DFT results

Task: estimate the r2SCAN result for an H atom (neighbours In at 1.78 Å (which has 4 O), Zn at 1.80 Å (4 O); nearest O at 2.55 and 2.70 Å) at an O vacancy holding one H (charge +1; as H on metal; the missing O was bonded to 2 In, 1 Ga and 1 Zn; nearest metals In at 2.0 Å, Zn at 2.2 Å, In at 2.8 Å, Ga at 3.3 Å and Ga at 3.5 Å) in melt-quenched amorphous InGaZnO$_4$ (quench rate 270 K/ps) (remark: such values missed their lab check, which had only other elements; a learned potential made the glass; includes a lasting rearrangement of the glass).
Answer: ²H quadrupolar coupling constant (C_Q) 0.073 MHz and η (EFG) 0.11